{"compound": "WSeTe", "space_group": "P-3m1", "system": "C2/m order with 10% unlike pairs", "method": "HSE06+D3(BJ)", "remark": "doubtful: it includes the strain energy of another functional's geometry", "energy per atom referenced to the C2/m-ordered phase with 65% unlike pairs [meV per atom]": 12.90}
{"compound": "WSeS", "space_group": "C2/m", "system": "C2/m order with 55% unlike pairs", "method": "r2SCAN+D3(BJ)", "energy per atom referenced to the C2/m-ordered phase with 65% unlike pairs [meV per atom]": 1.487}